DFT results

We ran r²SCAN on Ni₅CaP₂ in Immm and found that its calculated band gap is 0.0 eV.

When UTh₃Sr₃N₈ in R-3m is calculated with r2SCAN shifted to the HSE06 gap, the calculated onset above band gap is 0.32 eV, the onset of direct absorption at 10 per μm is 3.07 eV, the direct absorption at 589 nm is 0.00 per μm and the efficiency of an ideal solar cell 0.5 μm thick by direct absorption is 10.8 %.